First-principles data

Ti3SrBa2O9 (space group #65), pressure: 20 GPa; r2SCAN; lattice constant a: 5.453 Å; lattice constant b: 16.34 Å; lattice constant c: 3.852 Å; density: 6.289 g/cm³; mean distance to the nearest neighbour: 2.080 Å; shortest distance from Sr to its first shell of neighbours: 2.669 Å
Pt4GeSi3 (space group #6); MACE-MPA-0 (machine-learned potential); volume: 15.6 Å³ per atom
SnCs2I6 (space group #225), ε = +2% along [001], all other strain components zero; PBEsol (remark: without LO-TO splitting); highest zone-center phonon frequency: 157 cm⁻¹
VNbN2 (space group #156); PBE; lowest optical phonon at the zone centre (negative if imaginary): 119.0 cm⁻¹
WMo3S6Se2 (space group Cm), +3% biaxial strain in the (100) plane; r2SCAN+D3(BJ); volume: 19.4 Å³ per atom
Hf2Sr2O5Te (space group #97), pressure: 2 GPa; HSE06@PBE; calculated smallest direct gap: 2.921 eV
InGaSe2 (space group P-3m1), +2.4% biaxial strain in the (0001) plane; PET-OMAD-S+D3(BJ) (machine-learned potential); lowest optical phonon at the zone centre (negative if imaginary): 22.36 cm⁻¹
BiSb5S9, sheet; PBE; electron affinity: 5.22 eV
Sn2BiNaO6 (space group #12); PBE; hole mass (harmonic mean over directions): 3.229 m_e
Ti3HfO8 (space group #65), biaxial ε∥ = +1.5%, (010) plane; GFN1-xTB (tight binding); hole mass (harmonic mean over directions): 0.795 m_e; energy relative to the unstrained cell: 4.741 meV/atom; mean in-plane stress, positive in tension: 5.067 GPa
Fe2PtNi9 (space group Cmmm); EAM (force field); bulk modulus: 179 GPa
PtPdSi2 (space group P21/m), -1.5% uniaxial strain along [100]; WC; density of states within about 0.2 eV of the Fermi level: 0.235 states/eV per atom
Cu4Au3 (space group #44); PET-OMAD-S (machine-learned potential); lowest optical phonon at the zone centre (negative if imaginary): 49.75 cm⁻¹
AgNi2Ge (space group #225); PBEsol; bulk modulus: 175 GPa
AlAuCl4 (space group #12); PET-OMAD-S+D3(BJ) (machine-learned potential); formation energy: -0.96 eV per atom
AgBS2 (space group #122); PET-OMat-S+D3(BJ) (machine-learned potential) (remark: without LO-TO splitting); highest zone-center phonon frequency: 650 cm⁻¹